Calculations on trigonal Ru2MgSr3O9 (P-3m1) with r2SCAN yield a conduction-band effective mass of 2.50 m0.

With r²SCAN+rVV10, we obtain for orthorhombic PuRb2CsBr5 (Immm) a modulus of the Pu atomic spin moment with SO coupling of 5.22 Bohr magnetons and a spin contribution to the total magnetic moment with SOC of 5.83 μB per formula unit.